Simulation summary

W_Se in free-standing monolayer Janus 2H-WSSe by r2SCAN+rVV10 + spin-orbit coupling (remark: such values missed their lab check) -> transition level above valence band (+2/+1) -0.80 eV, transition level below conduction band (+2/+1) 2.38 eV, transition level relative to the vacuum level (+2/+1) -6.23 eV, transition level above valence band (+1/0) 0.47 eV, transition level below conduction band (+1/0) 1.11 eV, transition level relative to the vacuum level (+1/0) -4.96 eV